| Compound | Case | Theory | Result |
|---|---|---|---|
| aqueous [Al(C6H8N3O2)(H2O)3]²⁺ | octahedral, singlet, ligand bound by 1 amine N, 1 carboxyl O and 1 ring N, protonated at ring N; ligand, in any protonation state: L-histidinate | B3LYP-D4/C-PCM with 12 explicit outer waters | average Al–O(carboxyl) bond length 1.874 Å; mean coordination bond length ⟨Al–N(ring)⟩ 1.996 Å; d_av(Al–N_amine) 2.031 Å; d_avg(Al–OH₂) 1.916 Å; number of hydrogen bonds donated to outer-sphere water molecules 8; number of hydrogen bonds accepted from outer-sphere water molecules 2 |
| [Al(C₄H₄O₄)(H₂O)₅]⁺ cation in water | octahedral, singlet, ligand bound by 1 carboxyl O; ligand, in any protonation state: succinate | B3LYP-D4/C-PCM with 12 explicit outer waters | average Al–O(carboxyl) bond length 1.881 Å; d_avg(Al–OH₂) 1.910 Å; number of hydrogen bonds donated to outer-sphere water molecules 7; number of hydrogen bonds accepted from outer-sphere water molecules 4 |